Simulation summary

BaIrRhO₆ [#149], -0.5% uniaxial strain along [0001]; DFT (r2SCAN) (remark: without LO-TO splitting); ω_max(Γ): 697 1/cm
TiSi2C3 [P3m1], at 5 GPa; DFT (PBEsol) (remark: without LO-TO splitting); ω_max(Γ): 894 1/cm